crystal  system  method  remark  IR band intensity per simulation cell (sum over both field directions parallel to the surface) [km/mol]
OH-terminated amorphous SiO2 (4.1 OH nm⁻²)  band of the umbrella of CH3 bonded to C (mixed with the wag of CH2 bonded to C and N; 2 modes per cell) at the reacting site after the step O-H* + SiMe3(NEt2) → O-SiMe2(NEt2)* + CH4, 1.5 nm² cell  DFT-PBEsol  not checked against measurements; one small patch, and a learned potential made the glass; the product may have lower forms; rough, from few k-points  33